Simulation summary

strontium hexaaluminate (SrAl₁₂O₁₉), (101̄3)-oriented surface, terminated by half a plane of O over SrAl, O, Al, 2 O, 2 Al (out of 3 Al) and Al₂O₂, from the bulk band edges
functional: HSE06 hybrid DFT
electron affinity (EA): 0.2 eV

Cr2SnTeO8 (Cmmm), (100) surface, ending in 2 O over Cr2SnTeO4, from the bulk band edges
functional: HSE06 hybrid DFT
electron affinity (EA): 4.5 eV

(101) Zr₂Pt₂GaBi surface (I4̄2d), terminated by half a plane of Pt over ZrBi, from the bulk band edges
functional: HSE06 hybrid DFT
electron affinity (EA): 3.1 eV

holmium oxysulfide (Ho₂O₂S) (P3̄m1), (011̄1)-oriented surface, terminated by O over Ho, from the bulk band edges
functional: r2SCAN meta-GGA
remark: 4f levels left out
electron affinity (EA): 2.3 eV

monopotassium phosphoramidate (KPO₃NH₃) (P2₁/c), (011)-oriented surface, terminated by O over OH, from the bulk band edges
functional: r2SCAN meta-GGA
electron affinity (EA): 0.8 eV

(010) ZnVO₃ surface (Cmcm), terminated by O over ZnV, from the bulk band edges
functional: r2SCAN+U
electron affinity (EA): 4.5 eV

CaCu2O3 (Pmmn), (001) surface, ending in Ca over O, from the bulk band edges
functional: HSE06 hybrid DFT
remark: The ionisation energy lies outside the usual range, so it may be wrong
electron affinity (EA): -0.7 eV

(100) MgCuAs surface (P4/nmm), terminated by half a plane of MgCuAs over MgCuAs, from the bulk band edges
functional: r2SCAN meta-GGA
electron affinity (EA): 3.8 eV

(001) Ag₂In₂TeS₃ surface (C2), terminated by S over In, from the bulk band edges
functional: r2SCAN+rVV10
electron affinity (EA): 5.2 eV

(112̄0) ScWN₃ surface (R3c), terminated by half a plane of N over half a plane of N and N, from the bulk band edges
functional: HSE06 hybrid DFT
electron affinity (EA): 4.4 eV

BaNbF7 (P21/m), (10-1) surface, ending in F over 2 F, from the bulk band edges
functional: r2SCAN meta-GGA
electron affinity (EA): 4.2 eV

chromatite (calcium chromate), (101)-oriented surface, terminated by Ca over 2 O, from the bulk band edges
functional: HSE06 hybrid DFT
electron affinity (EA): 3.2 eV

BaY2CuO5 (Pnma), (001) surface, ending in Cu over 2 O, from the bulk band edges
functional: r2SCAN meta-GGA
electron affinity (EA): 2.7 eV

CdC10N2H8I2 (Cmmm), (010) surface, ending in H2I over 2 H, from the bulk band edges
functional: HSE06 hybrid DFT
electron affinity (EA): 3.2 eV

(112̄) BaZr₂F₁₀ surface (C2/c), terminated by F (out of 3 F) over 2 F, 2 F (out of 3 F) and F, from the bulk band edges
functional: r2SCAN meta-GGA
electron affinity (EA): 3.5 eV

(112̄3) CaZn₃(CO₃)₄ surface (R32), terminated by half a plane of O over C (out of ZnC₂), Ca, half a plane of O, O, O, half a plane of Zn, C, 2 O, 2 O (out of 3 O) and ZnC₂, from the bulk band edges
functional: r2SCAN meta-GGA
electron affinity (EA): 1.8 eV

K2SnBr6 (P4/mnc), (201) surface, ending in half a plane of Br over half a plane of Br, half a plane of K2Br2, half a plane of Br, Sn, half a plane of Br and K2Br2, from the bulk band edges
functional: HSE06 hybrid DFT
electron affinity (EA): 4.9 eV

Hf7ZrO16 (I-4m2), (001) surface, ending in 4 O over 4 Hf, from the bulk band edges
functional: r2SCAN meta-GGA
electron affinity (EA): 3.2 eV

(001) DyAsTe surface (Pnma), terminated by Dy over Te, from the bulk band edges
functional: HSE06 hybrid DFT
remark: 4f levels left out
electron affinity (EA): 4.0 eV

Sr2NiWO6 (I4/m), (001) surface, ending in half a plane of Sr2O2 over NiWO4, from the bulk band edges
functional: r2SCAN+U
electron affinity (EA): 0.5 eV

(001) SmMg₂H₇ surface (P4₁2₁2), terminated by half a plane of H over Mg, H, SmH₃, H, Mg, 2 H, Mg, H, SmH₃, H, Mg, 2 H, Mg, H, SmH₃, H, Mg and 2 H, from the bulk band edges
functional: r2SCAN meta-GGA
remark: 4f levels left out
electron affinity (EA): 3.7 eV

arsenic(V) oxide (As₂O₅) (P4₁2₁2), (101)-oriented surface, terminated by As over O and O, from the bulk band edges
functional: HSE06 hybrid DFT
electron affinity (EA): 5.6 eV

aluminium chloride (AlCl₃) (C2/m), (010)-oriented surface, terminated by 2 Cl over Al, from the bulk band edges
functional: HSE06 hybrid DFT
electron affinity (EA): 3.3 eV

(011̄2) CaNi₄O₈ surface (R3̄m), terminated by 2 O over CaNi₂, from the bulk band edges
functional: HSE06 hybrid DFT
electron affinity (EA): 4.2 eV